Computed values

a-In-Zn-O (cation ratio In:Zn = 5:1), In atom (bonded to 5 O; 2.58 Å from the defect) at interstitial H (charge +1; as a hydroxyl; nearest metals In at 2.6 Å, In at 2.6 Å, In at 2.6 Å, In at 2.8 Å and Zn at 2.8 Å) by LAK on r2SCAN geometries (remark: such values missed their lab check, which had only other elements; a learned potential made the glass; includes a lasting rearrangement of the glass) -> nuclear quadrupole interaction constant C_Q(¹¹⁵In) 128 MHz
amorphous In-Ga-Zn oxide (In:Ga:Zn = 10:1:1), In atom (bonded to 6 O; 3.28 Å from the defect) at an O vacancy holding one H (charge -1; as H on metal; the missing O was bonded to 4 In; nearest metals In at 2.0 Å, In at 2.0 Å, In at 2.5 Å, In at 2.5 Å and Zn at 3.4 Å) by HSE06 on r2SCAN geometries (remark: such values missed their lab check, which had only other elements; a learned potential made the glass; it may ionize in a larger cell; metals trap two of the electrons, and in HSE06 such forms are almost never as stable as charge +1) -> nuclear quadrupole interaction constant C_Q(¹¹⁵In) 186 MHz
amorphous In-Ga-Zn oxide (In:Ga:Zn = 2:3:1), In atom (neighbours O at 2.13, 2.18, 2.22, 2.25 and 2.41 Å; H at 1.90 Å; nearest metal Zn at 3.20 Å; 1.9 Å from the defect) at interstitial H (charge -1; as H on metal; nearest metals In at 1.9 Å, In at 2.0 Å, Ga at 3.0 Å, Ga at 3.2 Å and In at 3.4 Å) by LAK on r2SCAN geometries (remark: such values missed their lab check, which had only other elements; a learned potential made the glass; the structure isn't a minimum in HSE06; usually not the lowest form at this charge) -> nuclear quadrupole interaction constant C_Q(¹¹⁵In) -234 MHz, quadrupolar asymmetry 0.63
amorphous phase of In-Ga-Zn-O with 3:1:2 cation stoichiometry, In atom (bonded to 6 O; 3.86 Å from the defect) at an O vacancy holding one H (charge -1; as H on metal; the missing O was bonded to 1 In and 2 Zn; nearest metals Zn at 1.8 Å, Zn at 2.0 Å, In at 2.1 Å, In at 3.3 Å and Ga at 3.4 Å) by HSE06 on r2SCAN geometries (remark: such values missed their lab check, which had only other elements; a learned potential made the glass; it may ionize in a larger cell; metals trap two of the electrons, and in HSE06 such forms are almost never as stable as charge +1) -> nuclear quadrupole interaction constant C_Q(¹¹⁵In) -126 MHz
amorphous In-Ga-Zn oxide (In:Ga:Zn = 4:1:1), In atom (bonded to 6 O; 2.59 Å from the defect) at two interstitial H from a split H2 (charge 0; as one H on metal and a hydroxyl; the metals nearest to either H are In at 1.8 Å, In at 2.6 Å, In at 2.6 Å, In at 2.6 Å and In at 2.7 Å) by LAK on r2SCAN geometries (remark: such values missed their lab check, which had only other elements; a learned potential made the glass) -> nuclear quadrupole interaction constant C_Q(¹¹⁵In) -285 MHz
a-In-Zn-O (cation ratio In:Zn = 2:1), In atom (bonded to 6 O; 2.87 Å from the defect) at an O vacancy with one H 3.1 Å away (charge -1; as H on metal; the missing O was bonded to 3 In; the metals nearest to the vacant site are In at 1.5 Å, In at 2.1 Å, In at 2.4 Å, Zn at 2.4 Å and In at 3.6 Å) by DFT-r2SCAN (remark: such values missed their lab check, which had only other elements; a learned potential made the glass; it may ionize in a larger cell; metals trap two of the electrons, and in HSE06 such forms are almost never as stable as charge +1; includes a lasting rearrangement of the glass) -> nuclear quadrupole interaction constant C_Q(¹¹⁵In) -147 MHz, quadrupolar asymmetry 0.68
a-In-Ga-O (cation ratio In:Ga = 3:1), In atom (bonded to 6 O; 3.64 Å from the defect) at an O vacancy (charge +2; the missing O was bonded to 3 In and 1 Ga; nearest metals In at 2.1 Å, In at 2.2 Å, In at 2.6 Å, Ga at 2.6 Å and In at 3.6 Å) by LAK on r2SCAN geometries (remark: such values missed their lab check, which had only other elements; a learned potential made the glass) -> nuclear quadrupole interaction constant C_Q(¹¹⁵In) 135 MHz
amorphous phase of In-Ga-Zn-O with 1:2:1 cation stoichiometry, In atom (bonded to 5 O; 3.31 Å from the defect) at interstitial H (charge +1; as a hydroxyl; nearest metals Ga at 2.4 Å, Ga at 2.8 Å, Ga at 2.8 Å, Zn at 2.8 Å and Ga at 2.9 Å) by HSE06 on r2SCAN geometries (remark: such values missed their lab check, which had only other elements; a learned potential made the glass; includes a lasting rearrangement of the glass) -> nuclear quadrupole interaction constant C_Q(¹¹⁵In) -114 MHz
amorphous In-Ga-Zn oxide (In:Ga:Zn = 5:1:3), In atom (bonded to 6 O; 2.62 Å from the defect) at two interstitial H from a split H2 (charge 0; as one H on metal and a hydroxyl; the metals nearest to either H are Zn at 1.7 Å, Zn at 2.0 Å, In at 2.5 Å, In at 2.6 Å and In at 2.6 Å) by DFT-r2SCAN (remark: such values missed their lab check, which had only other elements; a learned potential made the glass; the sign means little, as η is near 1) -> nuclear quadrupole interaction constant C_Q(¹¹⁵In) -189 MHz, quadrupolar asymmetry 0.93
amorphous phase of In-Ga-Zn-O with 2:1:3 cation stoichiometry, In atom (bonded to 5 O; to 6 O without the defect; 2.29 Å from the defect) at an O vacancy holding one H (charge +1; as H on metal; the missing O was bonded to 2 In and 2 Zn; nearest metals Zn at 2.0 Å, In at 2.3 Å, In at 2.3 Å, Zn at 3.0 Å and Zn at 3.1 Å) by LAK on r2SCAN geometries (remark: such values missed their lab check, which had only other elements; a learned potential made the glass) -> nuclear quadrupole interaction constant C_Q(¹¹⁵In) -147 MHz
amorphous phase of In-Ga-Zn-O with 3:2:1 cation stoichiometry, In atom (bonded to 5 O at 2.08 to 2.31 Å), defect-free, quenched sample 7 by LAK on r2SCAN geometries (remark: such values missed their lab check, which had only other elements; a learned potential made the glass; the sign means little, as η is near 1) -> nuclear quadrupole interaction constant C_Q(¹¹⁵In) 252 MHz
a-In-Zn-O (cation ratio In:Zn = 1:1), In atom (bonded to 5 O; to 6 O without the defect; 3.83 Å from the defect) at an O vacancy with one H 2.3 Å away (charge -1; as H on metal; the missing O was bonded to 1 In and 3 Zn; the metals nearest to the vacant site are In at 1.5 Å, Zn at 1.7 Å, Zn at 1.9 Å, Zn at 2.4 Å and Zn at 3.4 Å) by HSE06 on r2SCAN geometries (remark: such values missed their lab check, which had only other elements; a learned potential made the glass; it may ionize in a larger cell; metals trap two of the electrons, and in HSE06 such forms are almost never as stable as charge +1) -> nuclear quadrupole interaction constant C_Q(¹¹⁵In) 175 MHz
amorphous In-Ga oxide (In:Ga = 1:2), In atom (bonded to 5 O at 2.09 to 2.18 Å), defect-free, quenched sample 5 by LAK on r2SCAN geometries (remark: such values missed their lab check, which had only other elements; a learned potential made the glass) -> nuclear quadrupole interaction constant C_Q(¹¹⁵In) 175 MHz
a-In-Ga-O (cation ratio In:Ga = 2:1), In atom (bonded to 5 O; to 6 O without the defect; 2.39 Å from the defect) at an O vacancy (charge +2; the missing O was bonded to 3 In and 1 Ga; nearest metals In at 2.4 Å, Ga at 2.5 Å, In at 2.5 Å, In at 2.6 Å and Ga at 3.3 Å) by DFT-r2SCAN (remark: such values missed their lab check, which had only other elements; a learned potential made the glass; includes a lasting rearrangement of the glass) -> nuclear quadrupole interaction constant C_Q(¹¹⁵In) 361 MHz, quadrupolar asymmetry 0.47
amorphous phase of In-Ga-Zn-O with 1:3:2 cation stoichiometry, In atom (bonded to 6 O; to 5 O without the defect; 2.98 Å from the defect) at interstitial H (charge +1; as a hydroxyl; nearest metals Ga at 2.4 Å, Zn at 2.6 Å, In at 3.0 Å, Ga at 3.1 Å and Zn at 3.3 Å) by HSE06 on r2SCAN geometries (remark: such values missed their lab check, which had only other elements; a learned potential made the glass) -> nuclear quadrupole interaction constant C_Q(¹¹⁵In) -333 MHz
amorphous InGaZnO4 with a low mass density of 5.53 g cm⁻³, In atom (bonded to 5 O; 3.21 Å from the defect) at an O vacancy holding one H (charge -1; as H on metal; the missing O was bonded to 1 Ga and 2 Zn; nearest metals Zn at 1.2 Å, Zn at 1.8 Å, Ga at 1.9 Å, Zn at 3.3 Å and Ga at 3.8 Å) by DFT-r2SCAN (remark: such values missed their lab check, which had only other elements; a learned potential made the glass; it may ionize in a larger cell; metals trap two of the electrons, and in HSE06 such forms are almost never as stable as charge +1; the sign means little, as η is near 1) -> nuclear quadrupole interaction constant C_Q(¹¹⁵In) 183 MHz, quadrupolar asymmetry 0.90
a-In-Zn-O (cation ratio In:Zn = 1:2), In atom (bonded to 6 O; 3.63 Å from the defect) at two interstitial H from a split H2 (charge 0; as one H on metal and a hydroxyl; the metals nearest to either H are Zn at 1.6 Å, Zn at 2.4 Å, Zn at 2.4 Å, Zn at 2.5 Å and In at 2.6 Å) by HSE06 on r2SCAN geometries (remark: such values missed their lab check, which had only other elements; a learned potential made the glass) -> nuclear quadrupole interaction constant C_Q(¹¹⁵In) 213 MHz
a-In-Zn-O (cation ratio In:Zn = 1:3), In atom (bonded to 5 O; 3.36 Å from the defect) at an O vacancy (charge +2; the missing O was bonded to 2 In and 2 Zn; nearest metals Zn at 2.3 Å, Zn at 2.4 Å, In at 2.5 Å, In at 2.6 Å and Zn at 2.9 Å) by DFT-r2SCAN (remark: such values missed their lab check, which had only other elements; a learned potential made the glass) -> nuclear quadrupole interaction constant C_Q(¹¹⁵In) 178 MHz, quadrupolar asymmetry 0.67
a-In-Ga-O (cation ratio In:Ga = 1:1), In atom (bonded to 5 O; 3.79 Å from the defect) at an O vacancy holding one H (charge +1; as H on metal; the missing O was bonded to 1 In and 2 Ga; nearest metals Ga at 1.9 Å, Ga at 1.9 Å, In at 2.4 Å, In at 3.4 Å and Ga at 3.5 Å) by HSE06 on r2SCAN geometries (remark: such values missed their lab check, which had only other elements; a learned potential made the glass) -> nuclear quadrupole interaction constant C_Q(¹¹⁵In) 108 MHz
amorphous In2O3, In atom (bonded to 6 O; 2.57 Å from the defect) at an O vacancy (charge +2; the missing O was bonded to 4 In; nearest metals In at 2.1 Å, In at 2.3 Å, In at 2.6 Å, In at 2.7 Å and In at 3.3 Å) by HSE06 on r2SCAN geometries (remark: such values missed their lab check, which had only other elements; a learned potential made the glass) -> nuclear quadrupole interaction constant C_Q(¹¹⁵In) 297 MHz